DFT results

Crystal	Space group	System	Functional	Remark	Result
Ta$_{5}$Fe intermetallic	#65	magnetic moments reversed on every other (110) plane	DFT (r2SCAN)	-	net magnetic moment μ 0.0 μB per atom
ordered AlP$_{0.5}$As$_{0.5}$	#123	-	r2SCAN+D3(BJ)	-	near-Fermi-level density of states (DOS, window half-width ≈ 0.2 eV) 0.303 states/eV per atom; mean Fermi velocity ⟨v$_{F}$⟩ 5.726 10⁵ m/s
ordered Cs$_{0.5}$K$_{0.5}$GeSb	#156	at the lattice parameters of CsKGe$_{2}$As$_{2}$	HSE06+BSE	-	median of the energy distribution of optical transitions 3.144 eV
ordered LaLiHf$_{0.5}$Zr$_{0.5}$Pt$_{2}$	#21	-	HSEsol+SOC	-	computed bandgap 0.0 eV
YCoGa$_{5}$ intermetallic	#123	at the lattice parameters of UCoGa$_{5}$	DFT (r2SCAN)	-	avg. NN distance r$_{NN}$ 2.588 Å; mean distance d$_{avg}$ of the 14 nearest atoms from the Y site 3.004 Å
lead aluminum niobium oxide Pb$_{2}$AlNbO$_{6}$	#225	-	MS0	-	volume per atom 12 Å^3/atom
HfZr4Zn5	P4/mmm	+0.8% uniaxial strain along [100]	OFR2	-	near-Fermi-level density of states (DOS, window half-width ≈ 0.2 eV) 0.280 states/eV per atom
copper vanadium oxide CuVO$_{3}$	#204	+1.6% isotropic strain within the (111) plane	DFT (r2SCAN)	-	computed bandgap 0.0 eV
manganese iron rhodium germanide MnFeRhGe	#216	-1.6% isotropic strain within the (111) plane	hybrid DFT (HSE06)	doubtful: the cells may be in different spin or electronic states, so their differences needn't come from the stated change	near-Fermi-level density of states (DOS, window half-width ≈ 0.2 eV) 0.250 states/eV per atom; DOS spin polarization near E$_{F}$ 36.23 %; maximum site-projected spin moment 3.775 μ_B
ordered CaHf$_{0.5}$Ti$_{0.5}$O$_{3}$	#87	at p = 6 GPa	G0W0+BSE	-	binding energy E$_{b}$ of the lowest-energy direct exciton 0.480 eV; lowest optically allowed excitonic transition energy 4.616 eV; n$_{BSE}$(589 nm) 2.236
GaBSb$_{2}$	#115	-	DFT (r2SCAN)	-	mass per unit volume 5.798 g/cm³; avg. NN distance r$_{NN}$ 2.420 Å; unit-cell parameter a 3.999 Å; cell length c 5.805 Å; mean distance d$_{avg}$ of the 4 nearest atoms from the Sb site 2.475 Å
C$_{4}$H$_{5}$N$_{3}$S	#2	-	GLLB-SC	doubtful	hole effective mass (harmonic mean over directions) 5.125 m_0